Calculated properties

YLaK2O4 (#10) | DFT (LDA) | enthalpy of formation -3.00 eV/atom
InOF (P21/c) | SevenNet-0 (machine-learned potential) (remark: doubtful) | enthalpy of formation -1.99 eV/atom
PbSb2O6 (C2/m) | DFT-PBEsol | enthalpy of formation -1.33 eV/atom
VMoWC3 (#174) | BLYP (remark: doubtful: it includes the strain energy of another functional's geometry) | enthalpy of formation -0.18 eV/atom
Sc3SiTe2 (#71) | DFT-HSE06 | enthalpy of formation -1.19 eV/atom
Cu4Li2Pt (#139) | DFT-PBEsol | enthalpy of formation -0.07 eV/atom
Tl2MgCaBrCl5 (#1) | DFT-r2SCAN | enthalpy of formation -1.92 eV/atom
HfSi3CGe3 (R3m) | DFT-r2SCAN | enthalpy of formation -0.01 eV/atom
NaRa2O6Br (Fm-3m) | DFT (LDA) (remark: doubtful: it includes the strain energy of another functional's geometry) | enthalpy of formation -1.78 eV/atom
ordered Mg0.5Hg0.5O (#194) | DFT (LDA) (remark: doubtful: it includes the strain energy of another functional's geometry) | enthalpy of formation -1.82 eV/atom
Mg3BeTeS3 (#160) | PET-MAD-S 1.6 (machine-learned potential) | enthalpy of formation -1.31 eV/atom
IrLaSb (#109) | MACE-MPA-0 (machine-learned potential) | enthalpy of formation -0.83 eV/atom